{"formula": "PON", "sg": "Ima2", "xc": "HSE06 hybrid DFT", "theoretical least direct gap [eV]": 6.88}
{"formula": "potassium arsenide K₃As", "sg": "R3m", "xc": "HSE06 hybrid DFT", "theoretical least direct gap [eV]": 0.18, "density [g/cm³]": 1.80, "energy above competing phases [meV/atom]": 68, "experiment": "K3As (P63/mmc): density = 2.14 g/cm³"}
{"formula": "NaLiTe", "sg": "P-62m", "xc": "HSEsol", "theoretical least direct gap [eV]": 3.08, "density [g/cm³]": 3.65, "energy above competing phases [meV/atom]": 25}
{"formula": "calcium magnesium tungsten oxide Ca₂MgWO₆", "sg": "P2₁/c", "xc": "DFT (PBE)", "theoretical least direct gap [eV]": 3.48}